First-principles data

* Nb3SnS7Se [P3m1, no. 156]: rVV10 mean density of states in a window of roughly ±0.4 eV centred on E_F 0.623 states/eV per atom
* CsRbAgSb [P21/m, no. 11]: SevenNet-0+D3(BJ) (machine-learned potential) (remark: doubtful: it relaxed to a cell whose proportions differ from the given one's by over 8%) V/N 38.4 Å³ per atom
* MgZnSn2P3Sb [P1, no. 1]: r2SCAN meta-GGA V/N 25.8 Å³ per atom
* SnPbTi2O6 [I4mm, no. 107]: DD-r²SCANH calculated energy gap 2.43 eV
* BaSr3Zn2 [P4mm, no. 99]: DFT (PBEsol) V/N 36.5 Å³ per atom
* rock-salt TaC [Fm-3m], -1.5% biaxial strain in the (110) plane: r2SCAN meta-GGA density 14.71 g cm⁻³, mean nearest-neighbor separation 2.198 Å, distance from tantalum to the closest atom in its first coordination shell 2.198 Å, longest Ta–X distance (X = first-shell neighbor) 2.226 Å, perpendicular strain ε_⊥ along the (110) normal 1.051 % [experimental value: unstrained TaC (fcc, Fm-3m): density 14.5 g/cm³]
* Mg4Se7O [R3, no. 146]: DFT (PBEsol) V/N 20.5 Å³ per atom
* Ca2ScWS3O3 [P1, no. 1]: vdW-DF-cx (remark: doubtful: a missing or small moment may come from starting with too little spin, or none) mean density of states in a window of roughly ±0.2 eV centred on E_F 0.314 states/eV per atom
* Y5ScC4 [C2/m, no. 12]: r2SCAN meta-GGA mean density of states in a window of roughly ±0.4 eV centred on E_F 0.349 states/eV per atom, frequency of the highest optical mode at Γ in the computed cell 584.1 cm⁻¹, ΔE_mix vs. P-3m1 Y3C2 and P-3m1 Sc3C2 31.39 meV atom⁻¹
* Cu3TaSeS2Te [Cm, no. 8]: DFT (PBEsol) longitudinal acoustic velocity (polycrystalline average) 3.604 km/s, v_t (polycrystal) 2.110 km/s, Debye temperature (elastic) 249.7 K
* MgInSc2Ni [Cmcm, no. 63]: HSE06 hybrid DFT V/N 19.8 Å³ per atom
* Li3NbO4 [I-42m, no. 121]: DFT (PBEsol) elastic stiffness coefficient c33 84.03 GPa, elastic stiffness coefficient c44 46.72 GPa, ν_H 0.285, longitudinal acoustic velocity (polycrystalline average) 5.664 km/s, v_t (polycrystal) 3.107 km/s, Debye temperature (elastic) 459.4 K